DFT results

## In5P2As2Sb (I-4m2), (100) facet, d_slab = 8.6 Å
PBE results
electron affinity (EA): 3.94 eV